Q: What does PBEsol give for YInN2 [C2/m]?
A: The calculated electronic band gap is 1.28 eV.

Q: What does OFR2 give for Ge5Si4C [Imm2]?
A: The calculated electronic band gap is 0.00 eV.

Q: What does PBEsol give for Nb5Pb [Cmmm]?
A: The calculated electronic band gap is 0.00 eV.

Task: estimate the B3PW91 result for HfPt2S6 [C2/m].
Answer: calculated electronic band gap 2.11 eV

Task: estimate the LAK result for B2Al4P3Sb3 [P-4m2] (remark: doubtful: the gap is so narrow that the bands may be crossed or inverted).
Answer: calculated electronic band gap 0.13 eV

Q: What does HSE06 give for Hg2GeSiP4 [I-4]?
A: The calculated electronic band gap is 1.50 eV.

Q: What does CAM-B3LYP give for Cs2CaMn2Te4 [C2/m]?
A: The calculated electronic band gap is 5.74 eV.

Task: estimate the CAM-B3LYP result for C2H4N2Te2 [P2_1/c].
Answer: calculated electronic band gap 4.44 eV

Task: estimate the HSE06 result for SrAuO2 [C2/m].
Answer: calculated electronic band gap 3.06 eV

Task: estimate the r²SCANh result for layered hexagonal MgMoN2.
Answer: calculated electronic band gap 1.33 eV

Q: What does LDA give for NbPt2Al [Fm-3m]?
A: The calculated electronic band gap is 0.00 eV.

Task: estimate the PBEsol result for GaInAs2 [Pmc21].
Answer: calculated electronic band gap 0.00 eV
Measurements on Ga0.5In0.5As (alloy, F-43m) find a band gap of 0.81 eV.